Relaxed structures from a DFT study of these cases:
- a Si dangling bond (backed by three O) with added F near the interface of SiO2 on Si(111)
- a Si dangling bond (backed by three O) near the interface of SiO2 on Si(111)

They can include metastable forms and reference structures, such as a clean host or a free molecule. Learned potentials proposed many of the starting structures, and made any amorphous part.

A periodic cell (FH5O85Si182), relaxed in r2SCAN:
273
Lattice="11.5491 0 0 0 13.3358 0 -0.2515 0.7446 30.4363" pbc="T T T"
Si 7.603 0.196 0.644
Si 9.529 3.62 0.558
Si 11.428 0.281 0.696
Si 1.945 3.448 0.737
Si 0.019 6.895 0.733
Si 3.741 6.928 0.738
Si 1.843 10.271 0.715
Si 5.598 10.331 0.688
Si 9.579 10.257 0.669
Si 3.771 0.384 0.776
Si 5.662 3.595 0.812
Si 7.604 6.846 0.844
Si 7.581 9.162 1.343
Si 7.634 2.457 1.389
Si 11.447 2.506 1.438
Si 1.84 12.516 1.431
Si 1.885 5.713 1.487
Si 9.598 5.802 1.482
Si 3.744 9.15 1.517
Si 11.482 9.132 1.485
Si 5.665 12.52 1.503
Si 9.532 12.468 1.477
Si 5.646 5.811 1.579
Si 3.809 2.495 1.748
Si 7.608 9.154 3.748
Si 7.636 2.467 3.783
Si 11.462 2.49 3.818
Si 9.576 5.798 3.838
Si 11.469 9.137 3.837
Si 1.839 12.493 3.808
Si 9.539 12.476 3.832
Si 1.863 5.769 3.851
Si 5.675 5.816 3.911
Si 3.766 9.148 3.863
Si 5.683 12.495 3.858
Si 3.783 2.483 4.039
Si 9.545 1.365 4.611
Si 7.631 4.692 4.6
Si 1.841 8.011 4.613
Si 9.525 8.037 4.594
Si 5.703 8.054 4.63
Si 3.752 11.379 4.633
Si 7.611 11.358 4.603
Si 11.469 11.368 4.609
Si 1.815 1.358 4.659
Si 5.734 1.362 4.675
Si 3.768 4.714 4.729
Si 11.479 4.691 4.65
Si 1.826 1.354 7.018
Si 5.721 1.358 7.02
Si 9.546 1.364 6.975
Si 7.633 4.701 6.962
Si 11.478 4.697 6.999
Si 1.848 8.022 6.969
Si 5.706 8.048 6.989
Si 9.538 8.035 6.969
Si 3.763 11.373 6.995
Si 7.623 11.357 6.968
Si 11.467 11.366 6.97
Si 3.773 4.707 7.056
Si 7.635 0.235 7.778
Si 11.448 0.24 7.793
Si 3.772 0.258 7.792
Si 1.84 3.582 7.796
Si 5.719 3.59 7.773
Si 9.545 3.588 7.76
Si 3.775 6.938 7.783
Si 7.619 6.922 7.775
Si 11.469 6.927 7.763
Si 1.831 10.244 7.756
Si 5.695 10.266 7.777
Si 9.546 10.255 7.771
Si 1.847 3.586 10.144
Si 5.728 3.59 10.118
Si 9.549 3.594 10.11
Si -0.065 6.928 10.125
Si 3.779 6.927 10.131
Si 7.621 6.926 10.144
Si 1.828 10.237 10.113
Si 5.701 10.264 10.136
Si 9.551 10.259 10.14
Si 7.629 13.571 10.131
Si 3.774 0.258 10.16
Si 11.447 13.575 10.153
Si 3.796 2.507 10.901
Si 7.643 2.458 10.899
Si 11.455 2.475 10.9
Si 1.859 5.81 10.923
Si 5.689 5.801 10.924
Si 9.56 5.82 10.895
Si 3.763 9.15 10.891
Si 7.628 9.157 10.928
Si 1.834 12.453 10.895
Si 5.704 12.477 10.945
Si -0.092 9.135 10.954
Si 9.523 12.469 10.974
Si -0.085 2.478 13.245
Si 3.813 2.534 13.249
Si 7.661 2.454 13.248
Si 9.58 5.824 13.243
Si 3.76 9.148 13.232
Si 1.827 12.437 13.241
Si 1.875 5.809 13.287
Si 5.686 5.79 13.285
Si -0.102 9.125 13.334
Si 7.636 9.161 13.293
Si 5.705 12.479 13.313
Si 9.5 12.478 13.351
Si 1.882 1.362 13.859
Si 5.713 1.395 14.035
Si -0.058 4.695 14.039
Si 7.662 4.688 13.95
Si 5.692 8.038 13.967
Si 3.764 11.352 14.04
Si 9.568 1.379 14.135
Si 1.863 8.028 14.066
Si 9.507 8.005 14.142
Si 11.426 11.364 14.083
Si 3.766 4.72 14.199
Si 7.586 11.347 14.21
Si 1.923 1.339 16.143
Si 7.692 4.654 16.265
Si 5.688 8.037 16.285
Si 5.71 1.407 16.378
Si -0.022 4.709 16.388
Si 1.879 8.033 16.422
Si 3.736 11.339 16.387
Si 11.37 11.356 16.442
Si 9.6 1.403 16.53
Si 9.472 7.939 16.538
Si 3.77 4.726 16.649
Si 7.545 11.327 16.638
Si 3.794 13.579 17.049
Si 1.763 10.271 17.113
Si 0.062 13.615 17.085
Si 1.809 3.446 17.17
Si 5.8 3.634 17.173
Si 7.445 6.785 17.176
Si -0.043 6.926 17.184
Si 7.601 13.642 17.193
Si 9.614 3.675 17.259
Si 3.846 7.044 17.327
Si 5.55 10.15 17.298
Si 9.489 10.153 17.327
H 3.748 13.613 18.529
O 1.517 2.991 18.748
O 6.913 6.463 18.731
O 1.651 10.312 18.746
O 0.537 13.781 18.667
O 7.409 0.541 18.818
O 6.15 3.863 18.781
O 9.732 3.91 18.899
O 4.123 7.435 18.933
O 5.229 9.846 18.912
O 9.561 9.924 18.974
Si 0.151 6.835 19.515
Si 1.186 1.629 19.567
Si 6.562 5.164 19.668
H 1.184 5.847 19.904
Si 4.523 8.72 19.877
O 10.228 6.298 20.043
O 0.584 8.297 20.13
O 7.97 11.661 20.057
Si 9.522 4.835 20.227
Si 1.603 9.569 20.172
Si 8.02 13.267 20.168
O 2.528 1.088 20.285
Si 8.897 10.377 20.379
O 9.533 13.78 20.36
O 7.928 4.897 20.492
O 3.128 9.187 20.551
O 0.113 1.916 20.733
O 5.302 5.368 20.677
O 7.98 9.24 21.064
O 5.523 8.479 21.15
O 1.103 10.662 21.242
O 10.035 10.75 21.443
O 7.191 13.75 21.432
Si 10.622 0.905 21.454
O 4.768 1.387 21.548
O 10.172 4.199 21.543
Si 3.17 1.463 21.709
Si -0.133 11.31 22.037
O -0.153 12.923 21.97
O 2.719 2.961 22.146
Si 6.699 9.166 22.055
Si 5.179 5.516 22.285
Si 6.027 0.871 22.408
O 9.984 1.808 22.644
O 1.369 6.821 22.597
O 6.286 10.642 22.584
O 6.625 6.108 22.678
O 3.924 6.447 22.753
Si 10.433 3.358 22.884
O 2.655 13.773 22.864
H 0.58 7.217 22.972
O 5.106 4.113 23.086
O 0.425 3.394 23.281
O 5.556 12.993 23.337
O 6.612 2.02 23.364
Si 1.994 3.385 23.54
O 7.081 8.423 23.465
Si 2.542 6.347 23.614
O -0.011 10.843 23.566
Si 6.024 11.562 23.885
Si 7.006 6.905 24.017
Si 5.993 3.275 24.143
O 9.697 4.045 24.134
O 2.439 4.813 24.083
Si 2.289 0.709 24.425
O 8.407 6.347 24.639
O 2.373 2.298 24.677
O 0.76 13.616 24.694
O 7.217 4.071 24.801
O 4.803 11.027 24.794
F 9.809 13.092 24.835
O 7.318 11.719 24.852
O 2.373 7.16 25.015
Si 0.704 10.577 24.973
O 2.283 10.877 24.956
Si 8.633 4.781 25.068
O 5.774 6.62 25.055
O 0.562 9.019 25.314
O 5.036 2.829 25.365
O 3.309 13.236 25.378
Si 3.541 11.646 25.59
Si 11.149 13.07 25.662
Si 1.467 7.938 26.103
O 0.004 11.555 26.061
Si 7.541 11.972 26.436
O 9.073 4.667 26.621
Si 5.719 6.263 26.641
O 7.506 13.539 26.826
Si 5.085 3.241 26.928
O 8.939 11.292 26.898
O 5.789 4.699 27.031
O 0.345 7.121 26.967
O 10.928 13.98 26.951
O 7.029 7.026 27.159
O 2.469 8.6 27.192
O 3.758 11.419 27.18
O 4.349 6.79 27.283
O 6.367 11.25 27.259
O 3.62 3.307 27.582
O 5.907 2.121 27.739
O 8.475 2.412 27.802
O 10.921 3.165 27.804
O 10.627 9.367 27.797
O 1.549 1.765 27.917
Si 9.403 3.717 27.892
Si 7.298 1.341 27.953
Si -0.05 1.672 28.048
Si 3.755 8.081 28.03
O 4.9 9.214 28.043
Si 5.024 10.823 28.003
O 9.463 7.044 28.093
Si 10.903 7.779 28.077
Si 9.305 10.269 28.091
Si 7.964 7.62 28.297
O 8.064 9.232 28.263
Si 2.679 2.625 28.691
O 9.203 4.439 29.333
O 7.321 14.05 29.441
O 11.066 1.085 29.488
O 0.01 7.603 29.536
O 3.358 7.682 29.532
O 9.47 11.107 29.46
O 5.07 11.356 29.518
O 3.504 1.566 29.611
O 1.974 3.803 29.577
O 7.268 7.205 29.678
H 1.608 10.969 29.659
H 5.245 4.36 29.767

A periodic cell (FH5O85Si182), relaxed in HSE06:
273
Lattice="11.5491 0 0 0 13.3358 0 -0.2515 0.7446 30.4363" pbc="T T T"
Si 9.542 3.617 0.557
Si 7.608 0.208 0.658
Si 11.443 0.285 0.708
Si 0.025 6.901 0.736
Si 3.751 6.931 0.738
Si 1.849 10.279 0.735
Si 5.602 10.335 0.692
Si 9.586 10.26 0.681
Si 3.78 0.394 0.795
Si 1.957 3.455 0.754
Si 5.675 3.6 0.836
Si 7.615 6.853 0.856
Si 7.647 2.465 1.407
Si 11.458 2.51 1.449
Si 7.586 9.169 1.355
Si 1.85 12.522 1.45
Si 1.893 5.721 1.489
Si 9.608 5.801 1.485
Si 11.489 9.137 1.497
Si 3.75 9.152 1.523
Si 5.672 12.523 1.51
Si 9.54 12.474 1.478
Si 5.656 5.819 1.587
Si 3.82 2.503 1.766
Si 7.647 2.473 3.793
Si 11.47 2.496 3.824
Si 9.585 5.801 3.84
Si 11.476 9.142 3.845
Si 7.615 9.16 3.755
Si 1.847 12.499 3.82
Si 9.547 12.482 3.833
Si 1.871 5.776 3.852
Si 5.683 5.823 3.916
Si 3.773 9.152 3.867
Si 5.69 12.498 3.862
Si 3.791 2.488 4.053
Si 9.554 1.369 4.615
Si 7.639 4.699 4.602
Si 1.849 8.016 4.615
Si 9.532 8.04 4.595
Si 5.711 8.06 4.635
Si 3.76 11.383 4.636
Si 7.62 11.364 4.605
Si 11.475 11.373 4.611
Si 1.822 1.364 4.665
Si 5.743 1.366 4.677
Si 3.776 4.722 4.73
Si 11.488 4.697 4.651
Si 1.832 1.359 7.019
Si 5.729 1.362 7.019
Si 9.553 1.369 6.975
Si 7.64 4.707 6.96
Si 11.486 4.703 6.998
Si 1.854 8.027 6.968
Si 9.544 8.039 6.966
Si 5.713 8.054 6.989
Si 3.77 11.377 6.995
Si 7.63 11.362 6.966
Si 11.472 11.372 6.968
Si 3.78 4.714 7.055
Si 7.643 0.24 7.774
Si 11.455 0.245 7.79
Si 3.779 0.263 7.787
Si 1.848 3.588 7.792
Si 5.725 3.595 7.766
Si 9.552 3.593 7.755
Si 3.782 6.944 7.779
Si 7.625 6.927 7.772
Si 11.475 6.932 7.759
Si 1.837 10.249 7.751
Si 5.703 10.272 7.774
Si 9.552 10.259 7.765
Si 1.853 3.591 10.136
Si 5.734 3.595 10.108
Si 9.554 3.6 10.102
Si -0.06 6.933 10.117
Si 3.784 6.932 10.123
Si 7.627 6.931 10.136
Si 1.832 10.242 10.104
Si 5.707 10.269 10.129
Si 9.557 10.264 10.13
Si 7.635 13.576 10.123
Si 11.453 13.579 10.146
Si 3.78 0.263 10.152
Si -0.088 2.48 10.887
Si 3.803 2.512 10.889
Si 7.649 2.463 10.887
Si 1.864 5.815 10.911
Si 5.695 5.805 10.912
Si 9.565 5.825 10.886
Si -0.087 9.139 10.944
Si 3.768 9.156 10.878
Si 7.634 9.161 10.916
Si 1.839 12.457 10.884
Si 5.709 12.483 10.934
Si 9.529 12.474 10.962
Si -0.081 2.483 13.228
Si 3.82 2.54 13.234
Si 7.665 2.459 13.233
Si 9.585 5.83 13.232
Si 3.764 9.152 13.216
Si 1.832 12.441 13.227
Si 1.879 5.813 13.27
Si 5.69 5.793 13.269
Si -0.098 9.129 13.32
Si 7.641 9.165 13.276
Si 5.708 12.486 13.297
Si 9.505 12.483 13.334
Si 1.888 1.368 13.836
Si 7.665 4.693 13.933
Si 5.696 8.041 13.945
Si 5.719 1.401 14.021
Si -0.053 4.7 14.022
Si 1.867 8.032 14.046
Si 3.769 11.357 14.02
Si 9.574 1.384 14.114
Si 9.512 8.01 14.13
Si 11.43 11.368 14.066
Si 3.77 4.726 14.181
Si 7.589 11.352 14.184
Si 1.931 1.345 16.117
Si 7.694 4.657 16.246
Si 5.692 8.041 16.26
Si 5.716 1.413 16.364
Si -0.017 4.712 16.368
Si 1.881 8.036 16.397
Si 3.738 11.344 16.364
Si 11.371 11.361 16.422
Si 9.606 1.408 16.504
Si 9.474 7.945 16.524
Si 3.772 4.734 16.624
Si 7.544 11.331 16.602
Si 3.798 13.584 17.023
Si 1.816 3.449 17.147
Si 1.765 10.274 17.085
Si 0.071 13.622 17.056
Si 5.8 3.643 17.155
Si 9.618 3.68 17.233
Si 7.446 6.788 17.154
Si -0.039 6.929 17.163
Si 7.61 13.643 17.167
Si 3.851 7.053 17.302
Si 5.553 10.154 17.269
Si 9.484 10.164 17.305
H 3.744 13.618 18.501
O 0.55 0.455 18.634
O 1.532 2.99 18.723
O 6.911 6.465 18.704
O 1.658 10.304 18.715
O 7.429 0.525 18.791
O 6.136 3.879 18.761
O 9.732 3.917 18.869
O 4.132 7.447 18.904
O 5.242 9.849 18.881
O 9.537 9.957 18.951
Si 1.2 1.629 19.54
Si 0.168 6.83 19.493
Si 6.563 5.173 19.648
Si 4.537 8.729 19.849
H 1.206 5.847 19.878
O 10.253 6.285 20.026
O 0.606 8.292 20.101
Si 1.617 9.568 20.141
O 7.97 11.677 20.092
Si 9.527 4.833 20.201
Si 8.027 13.283 20.157
O 2.542 1.092 20.262
O 9.541 13.786 20.341
Si 8.898 10.387 20.371
O 7.935 4.91 20.456
O 3.143 9.197 20.519
O 0.129 1.902 20.709
O 5.317 5.372 20.675
O 7.986 9.245 21.05
O 5.534 8.49 21.125
O 1.113 10.66 21.206
Si 10.636 0.898 21.43
O 10.052 10.728 21.424
O 7.198 13.811 21.401
O 4.766 1.385 21.546
O 10.153 4.182 21.518
Si 3.17 1.463 21.693
O -0.153 12.908 21.944
Si 6.712 9.156 22.043
Si -0.119 11.297 22.01
O 2.717 2.958 22.128
Si 5.192 5.507 22.284
Si 6.03 0.874 22.396
O 10.007 1.798 22.623
O 1.396 6.838 22.588
O 6.297 10.614 22.604
O 6.639 6.085 22.682
O 3.944 6.439 22.763
O 2.649 13.776 22.844
Si 10.432 3.353 22.86
H 0.616 7.248 22.961
O 5.117 4.103 23.078
O 0.423 3.415 23.247
O 5.582 12.97 23.295
O 6.591 2.002 23.386
O 7.112 8.397 23.437
Si 1.987 3.387 23.514
O 0.021 10.826 23.535
Si 2.553 6.345 23.609
Si 6.033 11.554 23.885
Si 7.029 6.89 24.01
Si 5.991 3.273 24.149
O 9.694 4.024 24.114
O 2.437 4.81 24.06
Si 2.287 0.711 24.404
O 8.424 6.325 24.635
O 2.357 2.298 24.65
O 0.768 13.604 24.686
O 7.224 4.058 24.801
O 4.803 11.041 24.791
O 7.314 11.724 24.866
F 9.813 13.136 24.861
O 2.367 7.142 25.016
Si 0.713 10.572 24.953
O 2.287 10.885 24.965
Si 8.645 4.759 25.061
O 5.804 6.632 25.058
O 0.578 9.015 25.298
O 5.028 2.857 25.375
O 3.314 13.246 25.354
Si 3.545 11.66 25.586
Si 11.163 13.069 25.663
O -0.012 11.542 26.028
Si 1.465 7.93 26.099
Si 7.533 11.971 26.451
O 9.093 4.64 26.611
Si 5.733 6.279 26.641
Si 5.094 3.263 26.936
O 8.931 11.298 26.916
O 7.491 13.533 26.85
O 5.797 4.719 27.034
O 0.336 7.13 26.965
O 10.987 13.955 26.972
O 7.035 7.039 27.172
O 2.462 8.584 27.194
O 3.763 11.449 27.177
O 4.361 6.806 27.273
O 6.362 11.243 27.265
O 3.641 3.327 27.611
O 5.926 2.144 27.735
O 8.495 2.396 27.799
O 10.937 3.148 27.798
O 10.623 9.372 27.797
O 1.577 1.783 27.934
Si 9.421 3.699 27.888
Si 7.302 1.349 27.962
Si 3.753 8.082 28.029
O 4.876 9.231 28.039
Si 5.015 10.835 28.006
Si -0.018 1.667 28.06
O 9.466 7.05 28.097
Si 10.902 7.787 28.08
Si 9.306 10.272 28.101
Si 7.971 7.627 28.308
O 8.07 9.236 28.274
Si 2.698 2.642 28.713
O 9.223 4.413 29.333
O 7.316 0.745 29.457
O 11.102 1.091 29.502
O 0.002 7.618 29.54
O 3.377 7.68 29.534
O 9.479 11.097 29.474
O 5.071 11.354 29.524
O 3.514 1.581 29.635
O 1.991 3.816 29.597
O 7.285 7.217 29.692
H 1.611 10.987 29.68
H 5.263 4.361 29.793

A periodic cell (FH6O85Si182, charge -1), relaxed in r2SCAN:
274
Lattice="11.5491 0 0 0 13.3358 0 -0.2515 0.7446 30.4363" pbc="T T T"
Si 7.575 0.224 0.475
Si 9.572 3.673 0.571
Si 9.603 10.298 0.628
Si 5.63 10.363 0.642
Si 11.44 0.304 0.681
Si 3.768 0.401 0.747
Si 1.944 3.459 0.738
Si 0.006 6.886 0.733
Si 3.717 6.919 0.734
Si 1.854 10.296 0.697
Si 5.677 3.617 0.788
Si 7.616 6.842 0.846
Si 7.656 2.468 1.311
Si 7.605 9.175 1.294
Si 11.492 9.144 1.444
Si 1.843 12.537 1.427
Si 9.504 12.517 1.401
Si 11.456 2.519 1.458
Si 1.871 5.717 1.507
Si 9.601 5.824 1.541
Si 3.766 9.165 1.457
Si 5.681 12.554 1.457
Si 5.641 5.826 1.567
Si 3.825 2.512 1.723
Si 7.646 2.482 3.721
Si 7.619 9.169 3.71
Si 11.471 2.5 3.826
Si 11.476 9.149 3.804
Si 3.777 9.161 3.816
Si 1.845 12.505 3.798
Si 5.686 12.512 3.814
Si 9.536 12.498 3.768
Si 1.861 5.78 3.862
Si 5.678 5.83 3.899
Si 9.58 5.816 3.876
Si 3.792 2.495 4.016
Si 5.749 1.378 4.642
Si 9.541 1.376 4.586
Si 7.629 4.694 4.587
Si 1.851 8.031 4.59
Si 5.712 8.072 4.603
Si 9.532 8.063 4.587
Si 3.763 11.389 4.606
Si 7.616 11.377 4.564
Si 11.461 11.385 4.573
Si 1.828 1.37 4.652
Si 3.775 4.724 4.72
Si 11.483 4.698 4.665
Si 1.855 8.04 6.95
Si 7.628 11.372 6.937
Si 11.465 11.381 6.94
Si 1.835 1.366 7.009
Si 5.729 1.371 6.993
Si 9.546 1.375 6.953
Si 3.779 4.719 7.047
Si 7.633 4.708 6.95
Si 11.483 4.708 7.007
Si 5.712 8.064 6.966
Si 9.543 8.057 6.96
Si 3.769 11.383 6.971
Si 1.833 10.262 7.737
Si 7.638 0.246 7.762
Si 3.782 0.269 7.774
Si 11.451 0.253 7.774
Si 1.848 3.593 7.794
Si 5.721 3.599 7.765
Si 9.545 3.596 7.752
Si 7.623 6.934 7.758
Si 11.475 6.945 7.753
Si 3.781 6.953 7.768
Si 5.702 10.281 7.76
Si 9.547 10.275 7.759
Si 7.631 0.247 10.118
Si 3.781 0.269 10.145
Si 11.45 0.251 10.137
Si 1.852 3.597 10.14
Si 5.73 3.599 10.111
Si 9.55 3.603 10.103
Si -0.061 6.943 10.116
Si 3.783 6.94 10.119
Si 7.624 6.938 10.13
Si 1.829 10.252 10.096
Si 5.705 10.276 10.122
Si 9.554 10.275 10.129
Si -0.091 2.486 10.893
Si 3.8 2.516 10.898
Si 7.645 2.468 10.894
Si 1.862 5.823 10.918
Si 5.693 5.812 10.916
Si 9.563 5.832 10.886
Si -0.089 9.149 10.946
Si 3.765 9.164 10.879
Si 7.632 9.168 10.918
Si 1.838 12.466 10.884
Si 5.707 12.488 10.938
Si 9.526 12.484 10.967
Si -0.084 2.489 13.239
Si 3.816 2.543 13.246
Si 7.662 2.466 13.245
Si 9.582 5.836 13.238
Si 3.76 9.16 13.223
Si 1.831 12.449 13.233
Si 1.876 5.82 13.284
Si 5.689 5.8 13.28
Si -0.1 9.138 13.327
Si 7.638 9.172 13.284
Si 5.706 12.49 13.308
Si 9.503 12.491 13.345
Si 1.883 1.374 13.859
Si 5.715 1.406 14.036
Si -0.058 4.706 14.041
Si 7.665 4.699 13.952
Si 5.692 8.05 13.958
Si 3.765 11.363 14.038
Si 9.57 1.392 14.132
Si 1.863 8.04 14.066
Si 9.51 8.017 14.141
Si 11.43 11.376 14.079
Si 3.767 4.731 14.196
Si 7.588 11.358 14.202
Si 1.923 1.349 16.144
Si 7.697 4.663 16.27
Si 5.685 8.047 16.276
Si 5.712 1.418 16.381
Si -0.026 4.717 16.394
Si 1.874 8.041 16.424
Si 3.735 11.348 16.389
Si 11.373 11.368 16.439
Si 9.599 1.415 16.528
Si 9.472 7.952 16.541
Si 3.768 4.736 16.648
Si 7.545 11.336 16.63
Si 1.762 10.279 17.12
Si 0.06 13.627 17.085
Si 3.794 13.59 17.05
Si 1.808 3.454 17.176
Si 5.8 3.648 17.176
Si 7.441 6.798 17.172
Si -0.047 6.932 17.195
Si 7.604 13.649 17.193
Si 9.615 3.682 17.28
Si 3.845 7.055 17.325
Si 5.551 10.158 17.297
Si 9.49 10.17 17.326
H 3.745 13.627 18.53
O 0.523 0.46 18.667
O 6.9 6.484 18.723
O 7.419 0.544 18.816
O 1.514 2.995 18.752
O 6.147 3.884 18.781
O 1.649 10.316 18.753
O 9.737 3.904 18.922
O 4.125 7.446 18.928
O 5.238 9.85 18.909
O 9.562 9.959 18.973
Si 0.173 6.824 19.528
Si 1.175 1.636 19.577
Si 6.553 5.189 19.67
H 1.229 5.849 19.885
Si 4.537 8.724 19.881
O 10.27 6.267 20.082
O 0.6 8.292 20.131
O 7.968 11.679 20.086
Si 1.612 9.569 20.18
Si 8.017 13.287 20.182
O 2.511 1.08 20.29
Si 9.521 4.822 20.26
Si 8.899 10.392 20.387
O 9.53 13.796 20.375
O 7.925 4.928 20.479
O 3.14 9.195 20.55
O 0.101 1.929 20.74
O 5.296 5.393 20.675
O 7.99 9.237 21.046
O 5.54 8.476 21.146
O 1.107 10.654 21.254
O 10.042 10.75 21.448
O 7.179 13.803 21.423
Si 10.625 0.91 21.471
O 4.741 1.38 21.553
O 10.101 4.169 21.598
Si 3.145 1.452 21.724
O -0.146 12.919 21.958
Si 6.723 9.15 22.061
Si -0.127 11.307 22.051
O 2.672 2.945 22.151
Si 5.167 5.516 22.292
Si 6.008 0.883 22.417
O 1.35 6.795 22.591
O 6.31 10.623 22.588
O 9.996 1.78 22.687
O 6.611 6.11 22.687
O 3.909 6.452 22.746
Si 10.396 3.345 22.95
O 2.632 13.757 22.871
H 0.551 7.16 22.979
O 5.061 4.097 23.051
O 0.397 3.429 23.302
O 5.566 12.973 23.31
O 6.564 2.027 23.385
O 7.133 8.398 23.452
Si 1.968 3.38 23.555
Si 2.531 6.338 23.612
O -0.015 10.851 23.58
Si 6.038 11.553 23.885
Si 7.026 6.885 24.034
O 2.437 4.806 24.087
Si 5.945 3.291 24.153
O 9.661 3.992 24.215
Si 2.252 0.689 24.435
O 2.341 2.281 24.678
O 7.136 4.202 24.686
O 8.418 6.334 24.69
O 0.726 13.596 24.689
O 4.792 11.023 24.759
O 7.329 11.716 24.851
H 9.836 13.052 24.897
O 2.358 7.168 25
Si 0.695 10.573 24.996
O 2.281 10.84 24.964
Si 8.575 4.743 25.127
O 5.77 6.667 25.06
O 0.532 9.009 25.316
O 4.984 2.901 25.382
O 3.283 13.213 25.375
Si 3.54 11.626 25.581
Si 11.084 13.056 25.654
Si 1.444 7.927 26.096
O 0.013 11.551 26.085
F 7.684 2.109 26.211
Si 7.538 11.834 26.469
Si 5.7 6.301 26.644
O 8.932 4.59 26.695
O 8.948 11.104 26.83
Si 5.098 3.278 26.959
O 5.816 4.745 27.035
O 0.346 7.075 26.951
O 10.924 13.972 26.96
O 7.525 13.295 27.056
O 6.954 7.142 27.188
O 2.426 8.592 27.202
O 6.367 10.963 27.152
O 3.784 11.388 27.164
O 4.302 6.794 27.259
O 3.623 3.408 27.607
O 10.899 3.178 27.74
Si 7.352 1.452 27.753
O 1.555 1.84 27.831
O 5.856 2.156 27.803
O 10.676 9.319 27.845
Si -0.041 1.704 28.008
Si 9.394 3.73 28
O 9.438 7.027 27.969
Si 5.032 10.764 27.996
Si 10.893 7.715 28.062
Si 3.685 8.039 28.059
Si 9.352 10.225 28.114
O 4.803 9.181 28.199
Si 7.968 7.603 28.317
O 8.509 2.46 28.397
O 8.126 9.206 28.443
Si 2.662 2.676 28.661
O 7.167 14.045 29.336
O 9.411 4.63 29.37
O 9.538 11.155 29.422
O 11.17 1.135 29.481
O -0.053 7.484 29.538
O 3.26 7.569 29.536
O 5.154 11.398 29.469
O 3.443 1.59 29.592
O 1.934 3.826 29.575
H 1.61 11.014 29.64
O 7.335 7.102 29.704
H 5.225 4.409 29.75
